DFT results

Task: estimate the hybrid DFT (HSE06) result for Ba3TiSn2O9 (space group P-3m1).
Answer: elastic constant C33 318.2 GPa, elastic constant C44 102.6 GPa, Poisson's ratio (Hill average) 0.238, longitudinal speed of sound in a polycrystal 6.704 km/s, transverse speed of sound in a polycrystal 3.929 km/s and elastic Debye temperature 544.5 K

Q: What does PBEsol+U give for Ni2SnO4 (space group Fd-3m) (remark: not the ground state)?
A: The hole mass (harmonic mean over directions) is 1.651 m_e and the largest spin moment on one atom is 1.786 μB.

Task: estimate the DFT (LDA) result for CsRbCaCl4 (space group I4mm) (+1.2% biaxial strain in the (001) plane).
Answer: energy relative to the unstrained cell 1.664 meV/atom and mean in-plane stress, positive in tension 0.695 GPa

Task: estimate the HSE12s+SOC result for CaLaZr$_{2}$O$_{6}$ (space group R32).
Answer: computed band gap 0.00 eV

Q: What does r2SCAN+SOC give for Fr$_{2}$LiScBr$_{2}$Cl$_{4}$ (space group I4/mmm)?
A: The volume is 29.7 Å³/atom.

Q: What does DFT (r2SCAN) give for InGa$_{3}$As$_{3}$Sb (space group Pm)?
A: The computed band gap is 0.00 eV.

Task: estimate the HLE17 result for LiScPtSi (space group F$\bar{4}$3m) (under biaxial strain of -2% in the (001) plane).
Answer: computed band gap 1.06 eV

Task: estimate the PET-OMat-S (machine-learned potential) result for CaSn$_{2}$Te$_{3}$ (space group P$\bar{3}$m1).
Answer: energy of formation -0.72 eV/atom

Task: estimate the hybrid DFT (HSE06) result for HfPdCu (space group P4/nmm).
Answer: lowest optical phonon at the zone centre (negative if imaginary) 75.37 cm⁻¹

Task: estimate the DFT (PBEsol) result for ReAlSn (space group P4/nmm).
Answer: bulk modulus 166 GPa

Task: estimate the PET-OMAD-S (machine-learned potential) result for VRuAs (space group F$\bar{4}$3m).
Answer: volume 15.6 Å³/atom

Task: estimate the DFT (r2SCAN) result for Ba$_{3}$Sn$_{2}$O$_{7}$ (space group Cmmm) (under biaxial strain of +1% in the (001) plane).
Answer: volume 16.0 Å³/atom

Q: What does DFT (r2SCAN) give for In$_{2}$CF$_{2}$ (space group P$\bar{3}$m1) (remark: without LO-TO splitting)?
A: The top optical phonon is 472 cm-1.

Task: estimate the DFT (r2SCAN) result for Ga$_{2}$Al$_{2}$As$_{3}$Sb (space group C2).
Answer: lowest optical phonon at the zone centre (negative if imaginary) 82.05 cm⁻¹

Task: estimate the SevenNet-l3i5 (machine-learned potential) result for Y$_{2}$LuInO (space group P4/mmm).
Answer: shear modulus (Hill average) 38.08 GPa, Young's modulus (Hill average) 101.7 GPa, elastic constant C11 142.0 GPa, elastic constant C12 68.23 GPa, elastic constant C13 87.22 GPa and elastic constant C33 166.7 GPa

Q: What does evGW0@r2SCAN give for orthorhombic CaMgHf2O6 (space group Imm2)?
A: The computed band gap is 6.04 eV.